The (0 1 0) facet of Ru₃CuAl₈ (Immm) (4.2 Å slab) was studied in DFT-HSE06, where its DOS near E_F (about ±0.2 eV) equals 0.126 states/eV per atom. The (1 0 0) facet of Ir₃Co (Imm2) (5.4 Å slab) was studied in DFT-HSE06, where its computed band gap E_g equals 0.00 eV. Within MS1, Pb_{Sc} in wolframite-type scandium tantalate (1 out of 4) is found to have a computed largest energy gap near the Fermi level of 2.337 eV and a computed HOMO-LUMO energy gap ΔE_HL of 0.000 eV. The (0 1 0) facet of InBiS₂ (C2/m) (5.6 Å slab) was studied in DFT-PBEsol, where its electron affinity (EA) equals 4.60 eV. Within DFT-HSE06, a neutral Pt vacancy (site 1 of 5) in VMoPt14 (P4/mmm) (32-atom cell, from the pure elements) (remark: doubtful: it includes the strain energy of another functional's geometry) is found to have an E_form of 1.36 eV. Within DFT-PBEsol, the (1 1 0) facet of Rb₂ReBr₆ (Fm3̄m) (11.1 Å slab) (remark: not the ground state) is found to have a VBM depth below vacuum of 5.46 eV. P_{In} in Bi2Te3-type indium(III) telluride (1 out of 14) was studied in r2SCAN+rVV10, where its unit-cell edge length a equals 4.245 Å, its cell length c equals 30.70 Å, its average bond length at the dopant site (6 nearest neighbors) equals 3.044 Å and its change in average atomic volume equals 3.597 %. Within DFT-r2SCAN, the (0 1 0) facet of Sc₆IrCo₅ (Cmmm) (6.6 Å slab) is found to have a surface energy σ of 1.90 J/m^2. The (110) surface of Hf2Au3 (I4/mmm) (7.3 Å film) was studied in DFT-PBEsol, where its DOS near E_F (about ±0.2 eV) equals 0.883 states/eV per atom. Within DFT-r2SCAN, HfNb₂WSi₂ (Fmm2) is found to have a unit-cell edge length a of 5.098 Å, a lattice constant b of 8.747 Å, a cell length c of 8.753 Å, a density of 10.28 g/cm^3, an average nearest-neighbor distance ⟨d_NN⟩ of 2.610 Å and an average distance from Nb to its 15 nearest neighbors of 3.032 Å. A (10-10) film of Y3Ni2CuAl3 (about 12 Å thick (on the ordered crystal's own axes), with La for the outermost Y) was studied in DFT-r2SCAN, where its DOS near E_F (about ±0.2 eV) equals 0.700 states/eV per atom. Within DFT-r2SCAN, neutral Pt_{Sn} (9-fold site) in BaPtSn₃ (I4mm) (25-site supercell) is found to have a mean outward displacement of first-shell atoms from the defect site of -0.120 Å and a maximum displacement of a host atom from its unrelaxed position of 0.120 Å. Neutral V_{Al} in Ga₂AlN₂P (Imm2) (30-site supercell) was studied in DFT-r2SCAN, where its net μ_spin per cell equals 1 Bohr magnetons and its largest local magnetic moment (spin contribution) equals 0.297 Bohr magnetons. A film with its surfaces parallel to the (101̄0) planes of CsVMo₂O₈ (~15 Å thick, outermost Mo replaced by Cr) was studied in DFT-HSE06, where its VBM depth below vacuum equals 5.03 eV. The (1 0 0) facet of PdCuAsO (P4/nmm) (5.8 Å slab) was studied in MACE-MPA-0 (machine-learned potential), where its surface energy σ equals 0.48 J/m^2. Within DFT-r2SCAN, LaPtRhGe₂ (P4/nmm) is found to have a mean atomic volume of 19.0 Å3/atom. Ge substituting for In (11-fold site) in PdIn2 (C2/m) (1 in 24) was studied in DFT-r2SCAN, where its unit-cell edge length a equals 6.298 Å, its lattice constant b equals 12.75 Å, its cell length c equals 6.283 Å, its average bond length at the dopant site (11 nearest neighbors) equals 3.034 Å and its change in average atomic volume equals -1.042 %. Within WC, the (1 1 0) facet of Ta₂MoPd (P4/mmm) (11.4 Å slab) is found to have a work function φ of 4.66 eV. Within DFT-r2SCAN, the (112̄0) facet of La₂PdNiSb₂ (P6̄m2) (6.7 Å slab) is found to have an electron affinity (EA) of 3.58 eV. Within DFT-PBEsol, Cu substituting for Ti (12-fold site) in Ti5Te4 (I4/m) (1 in 15) is found to have a DOS near E_F (about ±0.4 eV) of 0.781 states/eV per atom. Within DFT-r2SCAN, B_{Te} in rock salt gallium telluride (Fm3̄m) (1 out of 16) (remark: doubtful) is found to have a substitution energy of 2.72 eV. Within DFT (LDA), Na_{K} in KInH (R3̄m) (1 out of 8) (remark: doubtful: it includes the strain energy of another functional's geometry) is found to have a substitution energy of 0.48 eV. TiAlBr₅Cl (P1) was studied in DFT-HSE06, where its largest local magnetic moment (spin contribution) equals 0.899 Bohr magnetons. A (001) film of ZrMnGe (about 14 Å thick (on the ordered crystal's own axes), with Ta for the outermost Zr) was studied in DFT-r2SCAN, where its computed band gap E_g equals 0.00 eV. Within SevenNet-0 (machine-learned potential), Hf₃PTe₃ (P2₁/m) is found to have a minimum optical phonon frequency ω_min at the Γ point (imaginary modes negative) of 35.90 cm⁻¹. The (1 0 0) facet of Co₂Pt₂Ni₃ (C2/m) (12.0 Å slab) was studied in DFT-PBEsol, where its surface energy σ equals 2.73 J/m^2. Within HSEsol, the (1 1 0) facet of FeCo₂Pt (P4mm) (7.4 Å slab) is found to have a net magnetic moment μ of 1.89 μB/atom. BeTe (P42/mnm) was studied in OFR2, where its computed largest energy gap near the Fermi level equals 2.112 eV and its computed HOMO-LUMO energy gap ΔE_HL equals 2.112 eV. Measurements on BeTe (F-43m) find a band gap of 2.8 eV (indirect). Sc4FeRuPd2 (P4/mmm) was studied in TM, where its computed band gap E_g equals 0.00 eV. The (10-10) surface of Mg3RhPt2 (P-3m1) (3.8 Å film) was studied in r2SCAN+SOC (remark: doubtful), where its DOS near E_F (about ±0.2 eV) equals 0.715 states/eV per atom. The (1 0 0) facet of Hf₅N₄ (I4/m) (7.1 Å slab) was studied in DFT-r2SCAN, where its DOS near E_F (about ±0.2 eV) equals 0.491 states/eV per atom. Within DFT-r2SCAN, Ru₂TaNbC₃ (P1̄) is found to have a density of 10.25 g/cm^3, an average nearest-neighbor distance ⟨d_NN⟩ of 2.089 Å, a unit-cell edge length a of 5.387 Å, a lattice constant b of 6.123 Å, a cell length c of 6.126 Å and an average distance from Ta to its 5 nearest neighbors of 2.223 Å.